Computed values

Compound  Space group  Case  Method  Remark  Result
Sn4Rh  I4_1/acd, tetragonal  structure optimized with r2SCAN  PBEsol + Boltzmann transport with a constant mean free path  the same calculation in r2SCAN missed its lab check; a component's sign depends on the scattering that is assumed  low-field Hall coefficient R_0 for H ∥ a at T = 295 K 2.74 ×10⁻¹⁰ m³/C; R_H (ordinary, B → 0, B ∥ c, T = 295 K, negative if electron-like) 0.112 ×10⁻¹⁰ m³/C; orientation-averaged normal Hall coefficient at 295 K (low field, negative for n-type conduction) 1.86 ×10⁻¹⁰ m³/C
ruthenium adatom on silver (100)  -  -  transition-state theory on r2SCAN+rVV10  this method missed its lab check on barriers  hopping rate per path in the easiest direction at 25 °C 0.58 s⁻¹; hopping rate per path in the easiest direction at 100 °C 220 s⁻¹; hopping rate per path in the easiest direction at 250 °C 190000 s⁻¹; hopping rate per path in the easiest direction at 400 °C 8.4e+06 s⁻¹
CH2CHCHCH2 adsorbed on Si-terminated t-MoSi2(112)  -  -  detailed balance with unit sticking on RPBE//rev-vdW-DF2  the same calculation in rev-vdW-DF2 missed its lab check on binding energies  log10 of the desorption rate constant in s⁻¹ at 200 °C 3.8; log10 of the desorption rate constant in s⁻¹ at 300 °C 6.3; log10 of the desorption rate constant in s⁻¹ at 400 °C 8.1
rutile-structured TiO2  -  (001) layer at 50% of the full epitaxial strain imposed by IrO2, P42/mnm symmetry, ideal rutile setting with a ≤ b, single-domain response at constant strain and 0 K  r2SCAN+rVV10 with PBEsol's Born charges and ε∞  this method missed its lab check; undoped rutile TiO2 comes out much too soft  through-thickness large-signal dielectric constant κ for a ±1 MV/cm field swing 254; out-of-plane induced polarization at 1 MV/cm 22.39 μC/cm2; energy-storage density W at 1 MV/cm normal to the film 10.17 J/cm³
Cu native-oxide surrogate, Cu2O(100) with 5.6 bridging OH per square nanometer  -  reaction Ru(tmm)(CO)3 → Ru(tmm)(CO)2* + CO (Ru(tmm)(CO)3 = tricarbonyl(trimethylenemethane)ruthenium) at a full inhibitor layer of acetylacetone (enol) (bound by Hacac + OH* → C5H7O2* + H2O; 2.8 per nm²), A = 1.43 nm² per cell  r2SCAN+rVV10  not checked against measurements; a higher saddle may lie on the way; from a constrained structure, not a true saddle; the constraint may raise the top  E_TS relative to the separated reactants 2.49 eV; energy barrier with respect to the adsorbed state 2.91 eV; shift of the transition-state energy by the inhibitor, inhibited less uninhibited surface, each at its best site 2.03 eV
the gas-phase dissociative ionization e⁻ + CH2SH → HSCH + H⁺ + 2 e⁻  -  parent molecule: sulfanylmethyl radical  PBE0-D3(BJ)//ωB97X-D3(BJ)  not checked against measurements  thermochemical threshold at 0 K 17.50 eV
wurtzite AlN doped with 8.33% Sc on the cation sites  -  (0001) film, in-plane biaxial strain +1%, a single quasi-random Al44Sc4N48 configuration  r2SCAN+rVV10  not checked against measurements  a lattice parameter 3.173 angstrom; lattice constant c 4.950 angstrom
B–N bond scission of BN* to B* + N* over the Al termination of RuAl(100)  -  -  r2SCAN+rVV10//rev-vdW-DF2  the same calculation in rev-vdW-DF2 missed its lab check  barrier height from the adsorbed reactant to the transition state 2.44 eV